Simulation summary

crystal & case & method & remark & result \\
\hline
α-cristobalite SiO₂(101) surface with 4.9 single silanol groups per nm² & band of the symmetric C-H stretch of CH2 bonded to C and Si (one mode per cell) at the reacting site after the step O-H* + Si(nPr)(OMe)3 → O-Si(nPr)(OMe)2* + MeOH, 1.6 nm² cell & PBEsol & not checked against measurements; the product may have lower forms; rough, from few k-points & infrared intensity (per cell, summed over both in-plane directions) 4.5 km/mol \\
clean, 2×1-reconstructed (001) face of silicon & band of the antisymmetric stretch of H bonded to Ge and Si (one mode per cell) at the reacting site after the step Ge2H6(g) → Ge2H5* + H* (at neighbouring atoms of two dimers in one row (bare Si and bare Si)), 2.4 nm² cell & rev-vdW-DF2 & not checked against measurements; the product may have lower forms & infrared intensity (per cell, field normal to the surface) 180 km/mol \\